Compound  Case  Functional  Remark  Result
Mg-doped Σ11 (113)[1-10] symmetric tilt grain boundary in fcc Cu  X_Cu substitutional at the GB, distance to GB plane 2.2 Å, one X atom per 0.85 nm²  r2SCAN  this method missed its lab check  segregation energy from a substitutional site in bulk Cu (negative if bound) -0.04 eV
Co segregant at the N-terminated Cu(111)/WC-type TaN(0001) coincidence interface  Γ = 1/0.66 atoms/nm², 4:3 interface supercell, twisted by 30°, TaN lattice strained -0.6% and -0.6%  r2SCAN  not checked against measurements; an idealized interface, with no sites tried inside the TaN  segregation energy from a substitutional site in bulk Cu (negative if bound) (most stable site) -0.39 eV